Calculated properties

O₂₃Tm₁₀Zr₄ in #38; r²SCAN0; formation energy: -3.94 eV atom⁻¹
KBiS2 in R-3m; r²SCAN+rVV10; formation energy: -0.95 eV atom⁻¹
HLi₄ in #166; DFT (r2SCAN); formation energy: -0.14 eV atom⁻¹
Co₃LiNi₄Si₁₄ in #71; DFT (r2SCAN); formation energy: -0.39 eV atom⁻¹
As₄Ga₃Zn in #121; DFT (r2SCAN); formation energy: -0.34 eV atom⁻¹
Cs₂F₉Ge₃Tl in #1; DFT (r2SCAN); formation energy: -2.46 eV atom⁻¹
Cu₂LiNaO₄ in #10; r²SCAN+U; formation energy: -1.18 eV atom⁻¹
KNaO₆TaW in #100; DFT (r2SCAN); formation energy: -2.60 eV atom⁻¹
Mg₆Pd₃Sn in #164; DFT (r2SCAN); formation energy: -0.47 eV atom⁻¹
HfGeO4 in I41/a; hybrid DFT (HSE06); formation energy: -2.68 eV atom⁻¹
Cu₂HfMgO₄ in #10; r²SCAN+U; formation energy: -2.39 eV atom⁻¹
BaIn2SnTe4 in P-421c; r²SCAN+rVV10; formation energy: -0.69 eV atom⁻¹
BH₂Pd₄ in #65; DFT (r2SCAN); formation energy: -0.17 eV atom⁻¹
HfO₅₀W₂₄ in #143; DFT (r2SCAN); formation energy: -2.15 eV atom⁻¹
Bi₃Li₅MgSr in #160; HSE06+D3; formation energy: -0.77 eV atom⁻¹
Cd₃SSe₂ in #9; r²SCAN+rVV10; formation energy: -0.74 eV atom⁻¹